Computed values

HSE predicts that tetragonal Zr5Ru4In (No. 123) ([100] axis strained uniaxially by -2.4%) (remark: doubtful) has a DOS near EF (about ±0.2 eV) of 0.388 states/eV per atom and a ΔE vs. the undeformed cell of 8.368 meV per atom. HSE predicts that orthorhombic NbV2CrN4 (No. 65) (remark: doubtful: the average over energy may be far from the value at the Fermi level itself, and can even change the other way) has a DOS near EF (about ±0.2 eV) of 0.156 states/eV per atom and a spin polarization around the Fermi energy of -52.77 %.